Computed values

According to r2SCAN+rVV10, chalcopyrite silver gallium telluride has a distance to the next valence band of 0.11 eV.

At the r2SCAN meta-GGA level, Cs2HfW3O12 in C2 shows a distance to the next valence band of 0.01 eV.